DFT results

formula & symmetry & case & method & workfunction [eV] \\
\hline
Sc$_{3}$RhAl$_{3}$Sn$_{2}$ & P-62m & (10-10) surface plane, 12.0 Å thick layer & HSE06 & 3.71 \\